{"formula": "NbW3S6Se2", "sg": "Imm2", "case": "point defect Mo_{W} (next to 6 S), substitution level 1/6", "xc": "GFN1-xTB (tight binding)", "electronic density of states near the Fermi level (within about 0.4 eV) [states/eV per atom]": 0.445}
{"formula": "Au2AgZn", "sg": "P4/mmm", "case": "(110) face, film thickness 4.2 Å", "xc": "BEEF-vdW", "remark": "doubtful", "electronic density of states near the Fermi level (within about 0.2 eV) [states/eV per atom]": 0.215}